crystal & space group & method & remark & result & experiment \\
\hline
C11b Zr2Pd & - & the RPA on formation and cohesion (on r²SCAN's orbitals) & from hcp Zr & formation energy by the RPA -0.50 eV per atom & - \\
α-Nb2C & Pnma & the RPA on formation and cohesion (on r²SCAN's orbitals) & - & formation energy by the RPA -0.60 eV per atom; cohesive energy by the RPA 7.61 eV per atom & Nb2C (hexagonal, P63/mmc): cohesive energy 8.1 eV per atom (atomization energy from thermochemical data at 298 K); Nb2C (phase not stated): formation enthalpy -185.8 kJ/mol (298 K) \\